{"formula": "Ca₄Ag₂BiSbS₈", "sg": "C2/m", "xc": "PET-OMAD-S (machine-learned potential)", "volume [Å³ per atom]": 22}